Computed values

With PBEsol on HSE06 geometries, we obtain for Sr on Hf's site next to W on Hf's site in monoclinic HfO2 in P21/c (charge +1, spin 1/2, about C1 symmetry, nucleus: Hf with 7 O at 1.97 to 2.56 Å, 2.08 Å from the atom with the most spin) (remark: this charge is never the stable one; the isotropic part lacks core polarization) an isotropic component of the ¹⁷⁷Hf hyperfine tensor of -17.3 MHz and a ¹⁷⁷Hf dipolar HFC A_dip (A∥ = A_iso + 2A_dip) of -0.86 MHz.